compound  space group  case  method  remark  result
A15 Cr3Si  -  gallium on the silicon site, substituted fraction x = 1/8  PBE  -  density of states within about 0.4 eV of the Fermi energy 0.710 states/eV per atom
monoclinic Bi2ScSbSe2Te4  Pm, No. 6  2D sheet, 2-layer  LDA  doubtful  electron affinity χ 4.45 eV
orthorhombic ordered Ga0.5Al0.5P0.5As0.5  Pmm2, No. 25  neutral gallium monovacancy, supercell size: 32 atoms  PBEsol  doubtful: the moment doesn't fit the electron count, so bands are partly filled on this k-mesh  M_tot per cell 1.714 μB; maximum local spin moment 0.147 μB
tetragonal LaPd2Sb2  P4/nmm, No. 129  neutral antisite antimony on the palladium sublattice (4-fold site), supercell size: 30 atoms  PBEsol  -  density of states within about 0.4 eV of the Fermi energy 0.387 states/eV per atom